Calculated properties

Within r2SCAN + defect scattering theory, CaSi (calcium silicide) (Cmcm) (remark: not checked against measurements; this defect holds the excess only below a site fraction of about 2e-04 at 400 °C) is found to have a residual resistivity per at.% excess Si in the dilute limit, with Ca vacancies as the compensating defect of 67.2 uOhm cm.
the reaction CH3O* → CH3* + O* on W(110) was studied in harmonic transition-state theory on rev-vdW-DF2 (remark: this method missed its lab check on barriers), where its log10 of the forward rate constant in s⁻¹ at 200 °C equals 2.7, its log10 of the forward rate constant in s⁻¹ at 300 °C equals 4.7, its log10 of the forward rate constant in s⁻¹ at 400 °C equals 6.1 and its log10 of the reverse reaction rate per site in s⁻¹ at unit coverages and 300 °C equals -10.4.
The reaction HfCl4 → HfCl3* + Cl* on H-covered Co(0001) (1 ML, fcc sites) (simulation cell cross-section 0.84 nm²) was studied in r2SCAN+rVV10, where its Hf–Cl separation at the saddle point for the bond that breaks equals 3.28 Å, its lower bound on ν_imag of the transition state equals 25 cm-1 and its zero-point energy correction to the transition-state energy relative to the separated reactants equals 0.02 eV.
Within r2SCAN+rVV10, the reaction P=O + H2O → P(OH)-OH of one molecule with one P=O bond in borophosphosilicate glass with three B and two P to 14 Si (modelled as Si28B6P4O75) (at one 1.46 Å bond picked for a low product, with the attacked P bonded to 4 O, and the double bond's O to 1 P, with the molecule beside it, before it reacts) (remark: the glass is a bond-switching model; other bonds change too) is found to have a distance from the attacked P to the double bond's O of 1.47 Å, an internuclear distance r between the attacked phosphorus and the oxygen of the attacking molecule of 3.62 Å, a distance d(O–H) between the molecule's O and the H being transferred of 1.02 Å and a distance from the double bond's O to the transferred H of 1.55 Å.
Within transition-state theory on HSE06-D3(BJ)//r2SCAN+rVV10, MoO2Cl2 adsorbed on a full inhibitor layer of acetylacetone (enol) (bound by Hacac → C5H7O2* + H*; 0.7 per nm²) on a-SiO2 (4.1 OH/nm²) (simulation cell cross-section 1.45 nm²) (remark: not checked against measurements; one patch of a glass that a learned potential made; the slab has a lower form; with estimated vibrations) is found to have an Arrhenius activation energy for molecular desorption (400 °C) of 0.93 eV, a log10 k_des (k_des in s⁻¹) for desorption of the intact molecule at 250 °C of 7.4, a log10 k_des (k_des in s⁻¹) for desorption of the intact molecule at 400 °C of 9.5 and a log10 k_des (k_des in s⁻¹) for desorption of the intact molecule at 550 °C of 10.7.
Within PBE0-D3(BJ) on r2SCAN+rVV10 geometries, the reaction Al-O + HF → Al-F + H-O of one molecule with one Al-O bond in amorphous-phase Al2O3 (lowest obtained in a survey of bonds of the same type) (remark: the same calculation in r2SCAN+rVV10 missed its lab check on reaction energies; a learned potential made the glass; the search is unsure in glasses with a metal; the attacked bond doesn't fully break) is found to have a ΔrE relative to the infinitely separated molecule and glass, negative if exoergic of -1.41 eV.
Within DFT-r2SCAN, an O atom (bonded to 2 In and 1 Zn at 2.00 to 2.10 Å) in amorphous In-Ga-Zn-O (In:Ga:Zn = 2:1:2) (quenched sample no. 1, free of defects) (remark: such values missed their lab check; a learned potential made the glass) is found to have a ¹⁷O quadrupole coupling C_Q (eQV_zz/h) of -3.12 MHz and a ηQ of 0.36.
Within r2SCAN+rVV10, SiCl4 adsorbed on bare NiO(100) (coverage 0.73 per nm², intact) (remark: no Hubbard U) is found to have a q_ads (Bader, net) of 0.15 e, a vacuum-level change caused by the adsorbate of 0.49 eV and an absolute net spin population of the adsorbate from Hirshfeld analysis of 0.00 μB.